Computed values

r2SCAN+rVV10 with PBEsol's Born charges and ε∞ predicts that BaTiO3 (perovskite, 8 f.u. cell, 4 Hf in place of Ti) (one quasi-random cell, stress-free, space group Cc, pseudocubic axes a ≤ b ≤ c, single domain at 0 K and fixed strain) (remark: this method missed its lab check; the cell is polar, so this may be a frozen ferroelectric's response) has a lowest principal value of the static dielectric constant κ of 47.2, a middle principal value of the diagonalised static permittivity tensor of 51.1 and a static relative permittivity εr (maximum principal value) of 51.6. DFT (PBEsol) gives a rutile TiO2 supercell (8 formula units) containing 1 oxygen vacancy and 2 Al substituting for Ti (lowest arrangement found, (100) film at 0% biaxial strain, space group Cm, the ideal rutile cell's axes, single domain at 0 K and fixed strain) (remark: the same calculation in r2SCAN+rVV10 missed its lab check; undoped rutile TiO2 comes out much too soft) a lowest principal value of the static dielectric constant κ of 28.2, a middle principal value of the diagonalised static permittivity tensor of 29.4 and a static relative permittivity εr (maximum principal value) of 78.4. DFT (PBEsol) predicts that TiO2 in the rutile structure with In on 1 of the Ti sites and H on 1 of the interstitial sites in 8 formula units (minimum-energy configuration among those tried, relaxed to σ = 0, SG P1, ideal rutile axes a ≤ b, one domain, 0 K, constant strain) (remark: the same calculation in r2SCAN+rVV10 missed its lab check; undoped rutile TiO2 comes out much too soft) has a lowest principal value of the static dielectric constant κ of 40.7, a middle principal value of the diagonalised static permittivity tensor of 80.8 and a static relative permittivity εr (maximum principal value) of 149. DFT (PBEsol) predicts that a superlattice built from repeated rutile TiO2/SnO2 (001) bilayers (7 and 1 cation planes in turn, stress-free, space group Pmna, the ideal rutile cell's axes a ≤ b, single domain at 0 K and fixed strain) (remark: the same calculation in r2SCAN+rVV10 missed its lab check; undoped rutile TiO2 comes out much too soft) has a lowest principal value of the static dielectric constant κ of 158, a middle principal value of the diagonalised static permittivity tensor of 243 and a static relative permittivity εr (maximum principal value) of 264. DFT (PBEsol) predicts that rutile-type TiO2 with 1 S substituted for O per 8 formula units (stress-free, space group Cm, the ideal rutile cell's axes a ≤ b, single domain at 0 K and fixed strain) (remark: the same calculation in r2SCAN+rVV10 missed its lab check; the cell is polar, so this may be a frozen ferroelectric's response; undoped rutile TiO2 comes out much too soft) has a lowest principal value of the static dielectric constant κ of 27.4, a middle principal value of the diagonalised static permittivity tensor of 95.2 and a static relative permittivity εr (maximum principal value) of 96.4. r2SCAN+rVV10 with PBEsol's Born charges and ε∞ gives anatase (TiO2)_8 containing 4 substitutional Sn at Ti positions (P2221, one SQS relaxed to σij = 0, ideal anatase frame with a ≤ b, single domain, 0 K, constant strain) (remark: this method missed its lab check) a lowest principal value of the static dielectric constant κ of 14.2, a middle principal value of the diagonalised static permittivity tensor of 52.3 and a static relative permittivity εr (maximum principal value) of 74.9. DFT-LDA gives CaTiO3 with the perovskite structure ((110) film clamped to the lattice of SrRuO3, space group Pna21, pseudocubic axes a ≤ b, single domain at 0 K and fixed strain) (remark: the same calculation in r2SCAN+rVV10 missed its lab check; the cell is polar, so this may be a frozen ferroelectric's response; r2SCAN+rVV10 overestimates undoped CaTiO3's permittivity) a lowest principal value of the static dielectric constant κ of 71.4, a middle principal value of the diagonalised static permittivity tensor of 139 and a static relative permittivity εr (maximum principal value) of 148. DFT (PBEsol) gives the rutile phase of TiO2 (pseudomorphic (101) film on RuO2, single-domain P21/c phase, ideal rutile frame, at 0 K and constant strain) (remark: the same calculation in r2SCAN+rVV10 missed its lab check; functionals disagree over twofold along one direction; undoped rutile TiO2 comes out much too soft) a lowest principal value of the static dielectric constant κ of 191, a middle principal value of the diagonalised static permittivity tensor of 272 and a static relative permittivity εr (maximum principal value) of 630.